Simulation summary

compound, symmetry, method, result
Am2Pd2Zn, "Immm, orthorhombic", r²SCAN, Zn 3d orbital occupancy per atom 10; barycentre of the filled part of the Zn 3d band referenced to the Fermi energy -7.36 eV
Sc5ZrSn3, P63/mcm, r²SCAN, Sn 5p orbital occupancy per atom 3.3; barycentre of the filled part of the Sn 5p band referenced to the Fermi energy -2.68 eV
Cu2AgAu2Zn2, "C2/m, monoclinic", r²SCAN, Cu 3d orbital occupancy per atom 9.8; barycentre of the filled part of the Cu 3d band referenced to the Fermi energy -2.93 eV; Ag 4d orbital occupancy per atom 9.9; barycentre of the filled part of the Ag 4d band referenced to the Fermi energy -5.05 eV; Au 5d orbital occupancy per atom 9.8; barycentre of the filled part of the Au 5d band referenced to the Fermi energy -4.91 eV
NaCePu2S4, "P2/m, monoclinic", r²SCAN, S 3p orbital occupancy per atom 4.6; barycentre of the filled part of the S 3p band referenced to the Fermi energy -4.20 eV